Simulation summary

## bare Mo(110) surface, reaction MoF6 → MoF4* + F* + F* at a full inhibitor layer of aniline (bound by aniline → C6H6N* + ½ H2; 2.6 per nm²), less one molecule per cell,, 1.54 nm² of surface per supercell
optB88-vdW//r²SCAN+rVV10 results
remark: not checked against measurements; from a constrained structure, not a true saddle
transition-state energy (relative to the separated reactants): -3.92 eV

## amorphous Si2N2O with surface coverages of 1.7 nm⁻² for NH2, 3.4 nm⁻² for OH and 3.4 nm⁻² for NH, reaction O-H* + MoCl5 → O-MoCl4* + HCl, cell footprint 1.18 nm², gas pressure set to 10 Pa
transition-state theory on r²SCAN+rVV10 results
remark: this method missed its lab check on sticking probabilities; includes a surface proton's move; its edge-sharing tetrahedra may be unusually reactive; one patch of a glass that a learned potential made; the products lie above the transition state; the saddle may be that of another motion; the slab has a lower form
Arrhenius activation energy of the reaction from the adsorbed state (250 °C): 0.55 eV
log10 of the prefactor of the reaction from the adsorbed state in s⁻¹ (250 °C): 14.2
log10 of the rate constant of the reaction from the adsorbed state in s⁻¹ (250 °C): 8.9